r2SCAN+rVV10 run on monoclinic TlReOCl₄ [C2/m] finished: atomic volume = 22.6 Å³ per atom
r2SCAN+rVV10 run on rhombohedral Ni₃TlPbS₂ [R3̄m] (remark: the magnetic order is undecided) finished: net spin moment = 0.09 Bohr magnetons per atom
r2SCAN+rVV10 run on half-Heusler ScNiBi finished: elastic shear modulus = 63 GPa, tensile modulus = 157 GPa
r2SCAN+rVV10 run on orthorhombic LaAcF₆ [Pmma] finished: ρ = 6.98 g/cc, energy of cohesion = 6.25 eV per atom
r2SCAN meta-GGA run on monoclinic LiPd₂F₆ [C2/c] finished: maximum local magnetic moment = 1.31 μB, saturation magnetisation μ_0M_s = 0.00 T, ferromagnetic stabilization energy relative to the lowest competing magnetic order = -49 meV per magnetic atom
r2SCAN+U run on AgFeBr4 [P-42c] finished: heat of formation = -0.59 eV per atom
AFQMC on cohesion (against r2SCAN) run on CsGaH4 [F-43m] finished: AFQMC correction to the cohesive energy = 0.05 eV per atom
PBEsol, harmonic run on tetragonal Ba₂MgF₆ [I4/mmm] finished: lowest Γ-point optical phonon frequency (PBEsol, negative if imaginary) = 75 cm-1, highest zone-centre vibrational frequency in PBEsol neglecting LO–TO splitting = 534 cm-1, lowest cell-doubling zone-boundary phonon frequency from PBEsol (imaginary frequencies given as negative) = -70 cm-1, most negative imaginary-mode wavenumber calculated with the PBEsol functional (0 if none) = -70 cm-1, maximum phonon frequency (PBEsol) = 573 cm-1